DFT results

lead(IV) sulfide (I4/mcm), Cu interstitial defect
functional: r2SCAN, against HSE06's band edges
donor ionization energy: 0.15 eV
acceptor ionization energy ΔE_A from the valence band edge: 0.38 eV
energy separation between the deepest defect level and the nearest band edge: 0.15 eV

Ta₄V₉ (R3̄m), (101̄7) surface plane
functional: DFT (r2SCAN)
surface energy per unit area: 2.75 J m⁻²

B₂Be₃Mo₂ (C2/m)
functional: DFT (r2SCAN)
formation energy from the elements: -0.35 eV/atom

CuHf₂NaSe₅ (Cmcm), (0 4 1) surface plane
functional: r2SCAN+rVV10
surface energy per unit area: 0.39 J m⁻²